Calculated properties

formula & space group & theory & density of electronic states g(E) within roughly 0.4 eV on either side of the Fermi level [states/eV per atom] \\
\hline
Nb3SeS8 & C2/m, #12 & rVV10 & 0.575 \\